r²SCAN+rVV10 gives a (001) slab of SbOF3 (P-1) (top layer F, then F and SbF) an outer atoms move out from slab middle (F) of 0.07 Å.
r²SCAN+rVV10 predicts that a (001) slab of Hg2GeSiAs4 (I-4) (top layer half a plane of As, then HgSi and, on the other side, top layer half a plane of As, then HgGe) has a mean surface energy of 0.79 J/m² and a mean tensile surface stress averaged over directions of 1.1 N/m.
r²SCAN+rVV10 predicts that a self-trapped electron in K3AlAs2 (P-1) (remark: no self-trapped carrier was found) has a trapping energy of 0.00 eV.
r2SCAN predicts that a (010) slab of calcium molybdate (C2/m) (top layer 2 O (out of 6 O), then Ca, half a plane of Mo, 4 O (out of 6 O) and Ca2Mo2O4, from the bulk band edges) has an electron affinity of 2.72 eV.
r²SCAN+rVV10 with HSE06 band edges gives F on O's site in CrO3 (Ama2) (site 4b at 0.25 0.28 0.13) a unpaired electrons (charge +1) of 0.00 and a unpaired electrons (charge 0) of 1.
r²SCAN with HSE06 band edges gives O vacancy in Pb4O(BO3)(PO4) (P21/c) (site 4e at 0.21 0.72 0.16) (remark: further charges may be stable) a transition level above valence band (+2/0) of 2.23 eV and a transition level below conduction band (+2/0) of 1.69 eV.
HSE06 gives arsenic on the molybdenum site in molybdenite (molybdenum disulfide) (P63/mmc) a transition level above valence band (0/-1) of 0.35 eV and a transition level below conduction band (0/-1) of 1.11 eV.
HSE06 predicts that nickel on the carbon site in 3C-silicon carbide has a zero phonon line (hole capture at charge +1) of 1.72 eV, a relaxation energy (hole capture at charge +1) of 0.75 eV, a mean phonon energy (hole capture at charge +1) of 49 meV, a classical barrier to nonradiative capture (hole capture at charge +1) of 0.31 eV, an emission peak if radiative (hole capture at charge +1) of 0.97 eV and an emission width at 300 K (hole capture at charge +1) of 0.53 eV.